Calculated properties

Formula & Symmetry & Method & Result \\
\hline
ZrNbW₄ & F4̄3m & DFT (r2SCAN) & mean Bader basin volume (Zr) 13.7 Å³; mean Bader basin volume (Nb) 15.9 Å³; mean Bader basin volume (W) 19.5 Å³ \\
BeTe & P42/mnm & DFT (r2SCAN) & mean Bader basin volume (Be) 3.1 Å³; mean Bader basin volume (Te) 44.5 Å³ \\
La₅Si₂B₈ & P4/mbm & DFT (r2SCAN) & mean Bader basin volume (La) 21.8 Å³; mean Bader basin volume (Si) 28.4 Å³; mean Bader basin volume (B) 10.6 Å³ \\
YRhAs & Pnma & DFT (r2SCAN) & mean Bader basin volume (Y) 14.6 Å³; mean Bader basin volume (Rh) 20.0 Å³; mean Bader basin volume (As) 20.6 Å³ \\
HfTeSe & P3m1 & r2SCAN+rVV10 & mean Bader basin volume (Hf) 13.9 Å³; mean Bader basin volume (Te) 37.8 Å³; mean Bader basin volume (Se) 32.4 Å³ \\
YHBr2 & R3m & r2SCAN+rVV10 & mean Bader basin volume (Y) 13.8 Å³; mean Bader basin volume (H) 7.7 Å³; mean Bader basin volume (Br) 33.4 Å³ \\
As₂Te₃O₁₁ & P1̄ & r2SCAN+rVV10 & mean Bader basin volume (As) 7.8 Å³; mean Bader basin volume (Te) 16.1 Å³; mean Bader basin volume (O) 15.1 Å³ \\
MoAl₅ & R3̄c & DFT (r2SCAN) & mean Bader basin volume (Mo) 25.1 Å³; mean Bader basin volume (Al) 13.2 Å³ \\
Hf₃Ni₂CuZn₃ & P6̄2m & DFT (r2SCAN) & mean Bader basin volume (Hf) 14.0 Å³; mean Bader basin volume (Ni) 17.1 Å³; mean Bader basin volume (Cu) 14.9 Å³; mean Bader basin volume (Zn) 15.2 Å³ \\
ordered AgAlTe₁.₅S₀.₅ & C2 & r2SCAN+rVV10 & mean Bader basin volume (Ag) 23.9 Å³; mean Bader basin volume (Al) 7.4 Å³; mean Bader basin volume (Te) 42.6 Å³; mean Bader basin volume (S) 30.5 Å³ \\
FeTiWO₆ & P4₂nm & r2SCAN+U & mean Bader basin volume (Fe) 9.2 Å³; mean Bader basin volume (Ti) 6.8 Å³; mean Bader basin volume (W) 8.5 Å³; mean Bader basin volume (O) 12.4 Å³ \\
BaAg₆Cl₁₂ & R3̄ & r2SCAN+rVV10 & mean Bader basin volume (Ag) 17.7 Å³; mean Bader basin volume (Ba) 28.1 Å³; mean Bader basin volume (Cl) 26.1 Å³ \\
Y₂PtAu & P2₁/m & DFT (r2SCAN) & mean Bader basin volume (Y) 15.6 Å³; mean Bader basin volume (Pt) 30.8 Å³; mean Bader basin volume (Au) 29.9 Å³ \\
V₆Ga₂Al & P1̄ & DFT (r2SCAN) & mean Bader basin volume (V) 12.7 Å³; mean Bader basin volume (Ga) 16.3 Å³; mean Bader basin volume (Al) 14.2 Å³ \\
SrAgSBr & R3̄m & r2SCAN+rVV10 & mean Bader basin volume (Ag) 20.8 Å³; mean Bader basin volume (Sr) 18.5 Å³; mean Bader basin volume (S) 26.4 Å³; mean Bader basin volume (Br) 41.5 Å³ \\
FrCr(CO₃)₂ & R3̄ & r2SCAN+U & mean Bader basin volume (Fr) 41.2 Å³; mean Bader basin volume (Cr) 7.8 Å³; mean Bader basin volume (C) 3.2 Å³; mean Bader basin volume (O) 14.1 Å³ \\